DFT results

BaSrZr2O6 in P4/mmm by GW (G₀W₀@PBE) => calculated band gap 4.75 eV
actinium trichloride (AcCl3) in P63/m, #176, lattice fixed to that of AcBr3 by r2SCAN => static dielectric constant 10.5